Calculated properties

Q: What does TASK give for Al₂GaP₂N in #44?
A: The electron effective mass is 0.33 m_e.

When unstrained AlN (adamantine, P63mc) is measured, the band gap is 6.2 eV (300 K).
Q: What does HSE06 hybrid DFT give for wurtzite AlN ((11-20) plane strained biaxially by -2.25%)?
A: The calculated smallest direct gap is 5.777 eV.

Q: What does DFT (PBEsol) give for GaNbTi₂ in #225?
A: The formation energy is -0.29 eV/atom.

Q: What does DFT (PBEsol) give for SnGe2STe2 in P3m1 (at 1 GPa) (remark: without LO-TO splitting)?
A: The highest zone-center phonon is 209 cm-1.

Q: What does SevenNet-l3i5 (machine-learned potential) give for Pd₂ZrSr in #123?
A: The formation energy is -0.58 eV/atom.

Q: What does DFT (PBEsol) give for rock-salt BaO in Fm-3m (+2.4% uniaxial strain along [001])?
A: The volume is 20.9 Å³/atom.

Q: What does DFT (PBEsol) give for Ga₂Ir₃Sr in #191?
A: The lowest optical phonon at the zone centre (negative if imaginary) is -88.91 cm⁻¹.

Task: estimate the optPBE-vdW result for 2H-SnS₂ in #164 (-3% strain along the [1-100] axis, no transverse cell relaxation).
Answer: energy relative to the unstrained cell 8.457 meV/atom and uniaxial stress, positive in tension -3.709 GPa

Task: estimate the AM05 result for Mo₃W in #71.
Answer: calculated band gap 0.00 eV

Task: estimate the r2SCAN meta-GGA result for SnAu₃Sb₂ in #69.
Answer: lattice constant a 5.690 Å, lattice constant b 5.692 Å, lattice constant c 17.20 Å, density 11.36 g/cm³, mean distance to the nearest neighbour 2.800 Å and mean distance from Sb to its 6 nearest neighbours 2.846 Å

Task: estimate the N12-SX result for Ag₂BaSiSe₄ in #121.
Answer: calculated smallest direct gap 1.974 eV

Task: estimate the r2SCAN meta-GGA result for AgYOSe in #166.
Answer: volume 18.6 Å³/atom

Q: What does r2SCAN meta-GGA give for NbTaSnO₆ in #8 ((001) plane strained biaxially by +1%)?
A: The volume is 14.9 Å³/atom.

Q: What does DFT (PBEsol) give for AuKCsP in #11 (remark: doubtful)?
A: The hole mass (harmonic mean over directions) is 1.363 m_e.

Q: What does HSE06 hybrid DFT give for VCs₂I₃F in #71 (+2% uniaxial strain parallel to [010]) (remark: without LO-TO splitting)?
A: The highest zone-center phonon is 254 cm-1.

Task: estimate the DFT (PBEsol) result for PdNaCsH₂ in #107 ((001) plane strained biaxially by -1.5%) (remark: without LO-TO splitting).
Answer: highest zone-center phonon 1767 cm-1

Q: What does AM05 give for LiSb₃O₄Cl₂ in #38 ((100) plane strained biaxially by +1%)?
A: The energy relative to the unstrained cell is 0.970 meV/atom and the mean in-plane stress, positive in tension is 1.136 GPa.

Q: What does r2SCAN meta-GGA give for VGe in #198 (lattice parameters set to TaGe values)?
A: The mean distance to the nearest neighbour is 2.551 Å and the mean distance from the V site to its 13 nearest neighbours is 2.923 Å.

Q: What does HSE06 hybrid DFT give for LiAuAs2 in C2/m?
A: The calculated smallest direct gap is 1.570 eV.

Q: What does r2SCAN meta-GGA give for cooperite (PtS)?
A: The elastic constant C44 is 29.11 GPa, the Poisson's ratio (Hill average) is 0.386, the longitudinal speed of sound in a polycrystal is 4.363 km/s, the transverse speed of sound in a polycrystal is 1.878 km/s and the elastic Debye temperature is 238.1 K.

Q: What does r2SCAN meta-GGA give for GeSi₅ in #44 (-1.5% uniaxial strain parallel to [010])?
A: The lowest optical phonon at the zone centre (negative if imaginary) is 123.4 cm⁻¹, the mean lattice thermal conductivity at 300 K is 65.22 W/(m K) and the mean lattice thermal conductivity at 300 K with a single isotope of each element is 72.26 W/(m K).

Task: estimate the HSE06 hybrid DFT result for Sr₃PCl₃ in #221.
Answer: calculated smallest direct gap 2.396 eV

Q: What does HSE06+BSE give for reidite-type HfSiO₄?
A: The binding energy of the lowest direct exciton is 1.014 eV, the energy of the lowest bright exciton is 5.832 eV and the refractive index at 589 nm with excitons is 1.969.

Q: What does r2SCAN meta-GGA give for half-Heusler IrNbGe in #216 (+3% strain along the [111] axis, no transverse cell relaxation)?
A: The mean distance to the nearest neighbour is 2.608 Å, the shortest distance from Ge to its first shell of neighbours is 2.608 Å and the longest distance from Ge to its first shell of neighbours is 2.651 Å.